Simulation summary

alpha-quartz silicon(IV) oxide (P3221, #154) by PBE -> energy per atom referenced to the Fddd structure -7.55 meV atom⁻¹
rutile titanium(IV) oxide (P42/mnm, #136) by r2SCAN -> calculated Eg^dir 2.374 eV [experimental value: smallest direct gap 3.2 eV (rutile)]
PdNiZn2 (Pmmm, #47) by PET-OMat-S (machine-learned potential) (remark: without LO-TO splitting) -> highest Γ-point phonon frequency 221 cm-1
Ge2Si3 (C2/m, #12) by GFN1-xTB (tight binding) -> reciprocal of the direction-averaged inverse hole effective mass 0.209 m_e
LiCuO2 (C2/m, #12), 5 GPa by PET-OMAD-S+D3(BJ) (machine-learned potential) -> frequency of the lowest Γ-point optical mode (negative values denote imaginary frequencies) 223.9 cm-1
Li4Au2GaPb (R3m, #160) by PET-OMAD-S (machine-learned potential) -> volume per atom 16 A^3/atom
TiSn3S6Se2 (Cm, #8), biaxial ε∥ = -1.2%, (001) plane by PBEsol -> longest S–neighbour distance in the first coordination sphere 2.605 Å, strain component in the direction normal to (001) 0.601 %
NbPtSi2 (Pmmm) by SCAN -> electronic DOS in a window of about ±0.2 eV centered on the Fermi energy 0.562 states/eV per atom, Fermi velocity averaged over the Fermi surface 5.039 10⁵ m/s
InGaAlP3 (P3m1, #156) by PBEsol -> volume per atom 22 A^3/atom
Ba3RuTi2O9 (P4/mmm, #123) by SevenNet-0 (machine-learned potential) (remark: without LO-TO splitting) -> highest Γ-point phonon frequency 585 cm-1
NiAgCuAl (F-43m) by EAM (force field) -> volume per atom 14 A^3/atom
Sr2ZrSnO6 (P4/m, #83), biaxial ε∥ = -1%, (001) plane by PBE -> reciprocal of the direction-averaged inverse hole effective mass 1.140 m_e